Simulation summary

Compound  Symmetry  Case  Method  Remark  Result
amorphous InGaO_x (In/Ga = 1/2)  -  O atom (bonded to 3 Ga; 2.94 Å from the defect) at an O vacancy (charge +2; the missing O was bonded to 3 Ga; nearest metals Ga at 2.2 Å, Ga at 2.6 Å, Ga at 2.6 Å, Ga at 3.1 Å and Ga at 3.2 Å)  LAK on r2SCAN geometries  such values missed their lab check; a learned potential made the glass; includes a lasting rearrangement of the glass  C_Q (e²qQ/h) of ¹⁷O 4.98 MHz
V_N–H pair near the SiO2/Al0.25Ga0.75N heterointerface on the polar faces  -  1.3 Å into Al0.25Ga0.75N from its metal-face (0001) plane, which forms interface 1 with SiO2  HSE06  one site in one model; its depth differs with its charge  total spin moment in charge state -2 0.00 Bohr magnetons; length of the shortest bond formed by the H atom, with Al, charge state -2 1.540 angstrom; IAO-based partial atomic charge on H at total charge -2 -0.16 e
surface reaction Hf(HBr)NBr3_ads → HfNBr3_ads + HBr_ads at the Hf/N-terminated (100) surface of HfN  -  -  RPBE//rev-vdW-DF2  freeing the products takes more than this barrier; only an estimate, as no saddle converged; a reactant or product has no intact minimum  forward activation barrier from the adsorbed reactant 0.13 eV
gas-phase dissociative electron attachment e⁻ + LaCl3(NMe3) → LaCl3⁻ + NMe3  -  -  B2GP-PLYP-D3(BJ)//ωB97X-D3(BJ)  not checked against measurements  thermodynamic threshold (T = 0 K) 0.19 eV
H-terminated Ge(100)-(2×1) (one H per dimer atom)  -  etch step (*Ge)2(*GeH)Ge(OCH3) + HCl(g) → (*Ge)2GeCl(OCH3) + *GeH2 (HCl breaking the Ge-Ge dimer bond), 1.28 nm² surface cell  transition-state theory on HSE06-D3(BJ)//r2SCAN+rVV10 with a ωB97M-V cluster correction  r2SCAN+rVV10 missed its lab check on barriers  log10 of the reaction rate per free site in s⁻¹ from the gas phase at 1 Torr and 25 °C -18.7; log10 of the reaction rate per free site in s⁻¹ from the gas phase at 1 Torr and 250 °C -9.3; log10 of the reaction rate per free site in s⁻¹ from the gas phase at 1 Torr and 600 °C -4.2
In in place of one Mo atom 5.2 Å below the Mo(111) surface  -  -  RPBE on rescaled rev-vdW-DF2 geometries  the same calculation in rev-vdW-DF2 missed its lab check on pure metals  substitution energy of In for Mo (In referenced to gas-phase InH3 minus 3/2 H2, Mo to solid Mo) -0.15 eV
interstitial H near the interface of amorphous ZrO2 on amorphous Al2O3  -  4.2 Å into the amorphous ZrO2 from interface 2, bonded to 1 O at charge +1, bonded to 2 Zr at charge -2  HSE06  one site in one model; this method missed its lab check  Fermi level above the amorphous ZrO2 VBM at which charge states +1 and -1 have equal formation energy 3.58 eV; E_CBM(a-ZrO2) − ε(+1/-1) 1.48 eV; Fermi level above the amorphous Al2O3 VBM at which charge states +1 and -1 have equal formation energy 3.20 eV; E_CBM(a-Al2O3) − ε(+1/-1) 2.24 eV
hydroxylated (-111) face of monoclinic-phase HfO2 with singly coordinated OH at 2.3 nm⁻² and bridging OH at 2.3 nm⁻²  -  band of the symmetric Mo-O stretch of O bonded to Hf and Mo (one mode per cell) at the reacting site before the step O-H* + O-MoO2Cl* → (O)2MoO2* + HCl (earlier: MoO2Cl2 binds at O-H and loses Cl as HCl), cell area 1.3 nm²  rev-vdW-DF2  such values missed their lab check in r2SCAN+rVV10; other bonds also changed, which the equation doesn't show  harmonic vibrational frequency 850 cm^-1
vacancy on the Ga site near the interface of HfO2 and GaAs (110)  -  GaAs side of interface 2, 7.1 Å in, lower GaAs (110) face against HfO2, 4 As first neighbours  TASK  one site in one model; shallow levels aren't counted; the defect moves or rebonds away from this site  most stable defect charge state with the Fermi energy at the valence-band maximum of GaAs 1 e; q(EF = E_CBM), GaAs -3 e
gaseous MgH(OH)  -  name: hydrido(hydroxo)magnesium  binary-encounter-Bethe (BEB) theory on Hartree-Fock orbitals with an ωB97M-V threshold  this method missed its lab check  maximum total ionisation cross section by electron impact 5.01 Å²
the gas-phase protolysis SiF4 + CH3CH(CH3)OH → SiF3OCH(CH3)2 + HF  -  -  PBE0-D3(BJ)//ωB97X-D3(BJ)  the same calculation in ωB97M-V missed its lab check on activation energies  298 K activation enthalpy for the singlet channel measured from the separated-reactant asymptote 63.3 kJ mol⁻¹
surface reaction H2(a) → 2 H(a) on iridium (211) precovered with 2.2 hfac per square nanometre  -  1.82 nm² cell, hfac: hexafluoroacetylacetonate  r2SCAN+rVV10//rev-vdW-DF2  the same calculation in rev-vdW-DF2 missed its lab check on clean surfaces' barriers; any barrier to entering the layer is left out; the saddle is mainly another motion than the bond's breaking  transition-state level on the energy profile, with the gas-phase reactant as zero -0.40 eV
V_O filled by one H in amorphous Ga-Sn-O, Ga:Sn = 1:1  -  H attached to both Sn (1.70 Å) and Ga (2.13 Å), 2.71 Å from the closest O, charge state q = -1  r²SCAN  a learned potential made the glass; this method's wavenumbers just missed their lab check  top harmonic frequency among the H vibrations 1916 cm^-1; net atomic charge of H from Bader analysis -0.35 e
NiSi2  Fm-3m  Nb on Si's site, rich limits set by the pure elements or spontaneous vacancies, ignoring other compounds  optB86b-vdW on r2SCAN geometries  not checked against measurements  solution energy of Nb under Ni-rich conditions, relative to bulk Nb 0.12 eV; solution energy of Nb under Si-rich conditions, relative to bulk Nb 0.61 eV
zinc-blende BP  F-43m, no. 216  Nb substituting for B  r²SCAN  -  Bader charge on Nb for defect charge state q = +2 1.40 e; Bader charge on Nb for defect charge state q = +1 1.28 e; Bader charge on Nb for defect charge state q = 0 1.09 e
the reaction SiH3CH3* → CH3* + SiH3* on Si-terminated NbSi2(10-12) precovered with 16.3 F per nm²  -  1.53 nm² cell  optB88-vdW//rev-vdW-DF2  the same calculation in rev-vdW-DF2 missed its lab check on clean surfaces' barriers; the layer has a lower arrangement that the search missed; the surface itself rearranges; the layer rearranges into a higher form than its reference, and a lower one may exist; may include a further rebuilding of the surface; a lower path, on which other bonds change too, may exist; the clean surface was searched harder than the layer; it binds differently on the clean surface  ETS(covered) − ETS(clean), both relative to the gas phase 3.78 eV
α-Al2O3  R-3c  Si on Al's site next to Zn on Al's site, charge -1, spin 1/2, about C1 symmetry, nucleus: O with 3 Al at 1.79 to 1.91 Å, 2.36 Å from the atom with the most spin  PBEsol on HSE06 geometries  this charge is never the stable one  isotropic hyperfine interaction with the oxygen-17 nucleus -105 MHz; A_dip(¹⁷O) (A∥ = A_iso + 2A_dip) -12.3 MHz; oxygen-17 quadrupole coupling constant (QCC) 2.23 MHz; net spin within the atom's Voronoi cell 0.095 electrons
an S vacancy with added F near the interface of amorphous Al2O3 on monolayer MoS2  -  1.5 Å into the monolayer MoS2 from interface 1  HSE06+D3(BJ)  one site in one model; this method missed its lab check  Et − EV (+1/0, ML MoS2) 1.22 eV; Et − EV (0/-1, ML MoS2) 1.98 eV
initially bare Si(111), with adatoms and rest atoms (2×2), after adsorbing 2.0 HF per nm²  -  1.53 nm² cell  r2SCAN+rVV10  a rebuilt layer, which a real surface needn't reach; this method missed its lab check on level shifts  change in the vacuum level from the unmodified surface, with potentials aligned deep in the slab 0.24 eV
InAs (110) surface, otherwise clean  -  reaction CH3* → CH2* + H* (decomposition of an adsorbed fragment; the group's H moves to a surface As atom that is bonded to its site, and its C atom bonds to a surface In atom that is two bonds from its site) at two bonded surface atoms (In-CH3 and As-H), 1.57 nm² surface cell  HSE06-D3(BJ)//r2SCAN+rVV10  r2SCAN+rVV10 missed its lab check on barriers  energy barrier 3.47 eV; reverse barrier 1.49 eV
ligand-exchange pathway from Mo(CH3)2F4 + Al(CH3)3 to Mo(CH3)3F3 + Al(CH3)2F in the gas phase  -  -  ωB97M-V//ωB97X-D3(BJ)  not checked against measurements  ΔHr(T = 298 K) -72.4 kJ mol⁻¹; Gibbs free energy of reaction at 100 °C and 1 bar -73.8 kJ mol⁻¹; Gibbs free energy of reaction at 200 °C and 1 bar -74.6 kJ mol⁻¹; Gibbs free energy of reaction at 300 °C and 1 bar -75.4 kJ mol⁻¹; Gibbs free energy of reaction at 400 °C and 1 bar -76.2 kJ mol⁻¹
TaN  P-6m2  free-standing 1.56 nm diameter [2-1-10] nanowire, 52 atoms per repeat, as Ta26N26, 300 K, current along the wire  r²SCAN  not checked against measurements; magnetic here, unlike the bulk, perhaps spuriously; another spin state competes  ballistic conductance 9.76 G₀; Sharvin conductance per unit area 0.396 ×10¹⁵ S/m²; (G_bal/A)/(G_bal/A)_bulk 11.1; bulk-normalized conductivity (CRTA, same τ as bulk) 11.2; ratio of majority-spin to total ballistic conductance 51 %
Pb-doped 3C-SiC (F-43m, 7.6×10²⁰ cm⁻³, 1.56% of C sites substituted)  -  neutral dopants arranged periodically, fixed undoped r2SCAN cell, without spin-orbit interaction  HSE06 on r2SCAN geometries  not checked against measurements  zone-folding-corrected conduction-band group velocity relative to the undoped band's, at the Fermi level that one electron per dopant would give 1.01; spectral weight of the unfolded conduction band at the level corresponding to one electron per dopant 89 %; fraction of conduction-band weight on lead at the level one electron per dopant would fill to 3.2 %; wavefunction weight of the undoped conduction band on the replaced atom, at the nominal Fermi level for one electron per impurity atom 0.4 %
the fcc Ir(111) / 7 atomic planes of hcp Ru(0001) / fcc Ir(111) junction  -  listed from the bottom up, strained by up to 0.4%, close-packed rows parallel, the two leads twinned  PBEsol with spin–orbit coupling + Landauer transport  the same calculation in r2SCAN missed its lab check on sharp joins of pure metals; an idealized interface  ASR (area-specific resistance) 0.494 fΩ m²; average reflection probability R 47.4 %; ballistic Landauer conductance per unit area 0.9590 ×10¹⁵ S/m²